Simulation summary

adsorbate-free Au(100), recoil ejection of Au from the surface, one recoil event of 4.465 eV, momentum normal to the surface and toward the vacuum, outermost Au held to the surface by 8 Au–Au bonds, 1.35 nm² cell at 0 K by r2SCAN molecular dynamics -> kinetic energy of the Au along the normal (at 24.9 fs) 4.14 eV, kinetic energy of the Au along the normal (at 52.64 fs) 3.48 eV, kinetic energy of the Au along the normal (at 83.38 fs) 2.71 eV, kinetic energy of the Au along the normal (at 112.35 fs) 2.06 eV, kinetic energy of the Au along the normal (at 154.35 fs) 1.34 eV, kinetic energy of the Au along the normal (at 202.35 fs) 0.81 eV